Computed values

1. methylated a-SiO2 representing SiOCH, with surface densities of 2.8 nm⁻² for Si-CH3 and 1.4 nm⁻² for OH, HfCl4 adsorbed on a full inhibitor layer of butylphosphonic acid (bound by BuPO3H2 + OH* → PC4H10O3* + H2O; 0.7 per nm²), 1.45 nm² periodic slab model: transition-state theory on rev-vdW-DF2//r2SCAN+rVV10 (remark: not checked against measurements; one patch of a glass that a learned potential made; the slab may have a lower form; with estimated vibrations) Arrhenius activation energy of molecular desorption (250 °C) 1.45 eV, log10 of the rate constant of molecular desorption in s⁻¹ (150 °C) 0.2, log10 of the rate constant of molecular desorption in s⁻¹ (250 °C) 3.5, log10 of the rate constant of molecular desorption in s⁻¹ (350 °C) 5.7